Computed values

DFT-PBE predicts that tetragonal Ni-Os compound Ni3Os (space group I4/mmm) (keeping the Ni3Fe lattice) has a computed energy gap of 0.00 eV.
HSE06@PBE gives In2GaAlO6 (space group R3) a computed energy gap of 3.72 eV.
TPSS predicts that cubic lithium titanium selenide (LiTi2Se4) (space group Fd-3m) has a computed energy gap of 0.00 eV.
HSE06@PBE predicts that monoclinic indium gallium aluminum nitride (In4GaAlN6) (space group Cm) (uniaxially strained by -2.4% along [100]) has a computed energy gap of 1.57 eV.